Simulation summary

With B3LYP-D4/C-PCM, we obtain for the first transition state in the aqueous cleavage of the Si-N bond of Si(OH)3-NHSi(CH3)3 (a cluster model of SiCN) by water (helped by H3PO4) (3 further explicit waters, etchant at 1 mol/L, associative path; at this point: Si-O forms) a silicon–nitrogen separation along the bond to the leaving group of 1.869 Å, a modulus of the imaginary frequency ω$_i$ of 163 cm-1, a bond-forming Si–O distance of 2.298 Å and an entering group–reaction centre–leaving group angle of 173 degrees.

With B3LYP-D4/C-PCM, we obtain for the second transition state in the aqueous cleavage of the Si-N bond of SiF3-N(SiH3)2 (a cluster model of silicon nitride) by OH⁻ (2 further explicit waters, etchant at 1 mol/L, associative path; at this point: Si-N breaks and 2 H transfers) a silicon–nitrogen separation along the bond to the leaving group of 1.985 Å and a modulus of the imaginary frequency ω$_i$ of 436 cm-1.

Calculations on TS2 (Si–N hydrolysis assisted by NH$_3$, SiCN model cluster Si(CH$_3$)(OH)$_2$-NHSiH$_3$, aqueous phase) (3 further explicit waters, etchant at 1 mol/L, associative path; at this point: H transfer) with B3LYP-D4/C-PCM yield a silicon–nitrogen separation along the bond to the leaving group of 1.924 Å and a modulus of the imaginary frequency ω$_i$ of 1068 cm-1.

Calculations on the first transition structure for solution-phase (water) acid hydrolysis of the Si–N linkage of Si(NH$_2$)$_3$–NH$_2$, a silicon nitride cluster model, with H$_3$O⁺ (6 further explicit waters, etchant at 1 mol/L, associative path; at this point: Si-O forms) with B3LYP-D4/C-PCM yield a silicon–nitrogen separation along the bond to the leaving group of 1.846 Å, a modulus of the imaginary frequency ω$_i$ of 40 cm-1, a bond-forming Si–O distance of 2.579 Å and an entering group–reaction centre–leaving group angle of 178 degrees.

Calculations on the first saddle point for HF$_2$⁻-driven Si-N bond cleavage in Si(CH$_3$)(OH)$_2$-NHSiH$_3$, a cluster model for SiCN, with the NH$_4$⁺ cation, in aqueous solution (3 further explicit waters, etchant at 1 mol/L, its parts already together, associative path; at this point: Si-F forms) with B3LYP-D4/C-PCM yield a silicon–nitrogen separation along the bond to the leaving group of 1.751 Å, a modulus of the imaginary frequency ω$_i$ of 121 cm-1, a bond-forming Si–F distance of 2.207 Å and an entering group–reaction centre–leaving group angle of 82 degrees.

Calculations on the second transition state for cleavage of the Si-N bond in the silicon nitride cluster model SiF$_3$-NHSiH$_3$ by aqueous HF$_2$⁻ (1 further explicit water, etchant at 1 mol/L, associative path; at this point: Si-O forms and 2 H transfers) with B3LYP-D4/C-PCM yield a silicon–nitrogen separation along the bond to the leaving group of 1.858 Å, a modulus of the imaginary frequency ω$_i$ of 69 cm-1, a bond-forming Si–O distance of 3.523 Å and an entering group–reaction centre–leaving group angle of 84 degrees.

With B3LYP-D4/C-PCM, we obtain for the second transition state in the aqueous cleavage of the Si-N bond of Si(NHSiH3)F2-NHSiH3 (a cluster model of silicon nitride) by two HF (3 further explicit waters, etchant at 1 mol/L, its parts already together, associative path; at this point: H transfer) a silicon–nitrogen separation along the bond to the leaving group of 1.793 Å and a modulus of the imaginary frequency ω$_i$ of 748 cm-1.

Calculations on the first intermediate in the aqueous cleavage of the Si-N bond of Si(NHSiH3)2(NH2)-NHSiH3 (a cluster model of silicon nitride) by HO2⁻ (keeping its O-O bond) (3 further explicit waters, etchant at 1 mol/L, associative path; at this point: adduct) with B3LYP-D4/C-PCM yield a silicon–nitrogen separation along the bond to the leaving group of 1.746 Å, a Si-O bond length (entering group) of 1.960 Å and an angle subtended at the central atom by the added group and the leaving group of 83 degrees.